## Zn2GaTi2N5 in Cc, no. 9
r²SCAN results
magnetic moment per atom: 0.00 μB per atom

## In3SnO6 in R-3
r²SCAN results
magnetic moment per atom: 0.00 μB per atom

## wurtzite ZnO in P6_3mc, no. 186
r²SCAN results
magnetic moment per atom: 0.00 μB per atom
observed: ZnO (P63mc): saturation moment per atom = 0.0045 μB (298 K, defect-induced, 480 nm sputtered oxygen-tuned film; thicker films diamagnetic, SQUID magnetometry)

## HfTi4C5 in I4/mmm
r²SCAN results
magnetic moment per atom: 0.00 μB per atom

## Hf5ZrTi3 in P6_3/mcm, no. 193
r²SCAN results
magnetic moment per atom: 0.00 μB per atom

## TiIr3Al2 in P4/mmm
r²SCAN results
magnetic moment per atom: 0.00 μB per atom

## Zn2InSbO6 in R3
r²SCAN results
magnetic moment per atom: 0.00 μB per atom

## HfTaNb2P3S in P3m1, no. 156
r²SCAN results
magnetic moment per atom: 0.00 μB per atom